Simulation summary

Within HSE06, Cd2O8Pb3 (P4_332) is found to have a calculated E_g^dir of 1.60 eV.
As2Ga3In3P4(110) surface (I-42d) was studied in r²SCAN, where its surface energy equals 0.73 J/m^2.
Li2SrPbV2O8 (Pc) was studied in r²SCAN, where its modulus of elasticity in shear equals 29 GPa and its Young's modulus equals 73 GPa.
Within r²SCAN, OSc3Zn3(311) surface (Fd-3m) is found to have a surface energy of 1.62 J/m^2.
Within TASK, BaSn2TeSe2 (P-3m1) is found to have a calculated TASK lowest direct band gap minus fundamental band gap of 0.00 eV.
Bi2Ca3Te4Y3(01-13) surface (P-3m1) was studied in r2SCAN+rVV10, where its work function φ equals 2.95 eV.
Experiment gives As2SeTe2 (amorphous) an optical gap of 0.83 eV (298 K, photon energy where absorption coefficient is about 8 cm-1, optical transmission). As2SeTe2 (P2_1/c) was studied in HSE06, where its calculated energy gap equals 1.54 eV.
Ca4N9Ti5 (C2/m) was studied in r²SCAN, where its enthalpy of formation equals -1.64 eV atom⁻¹.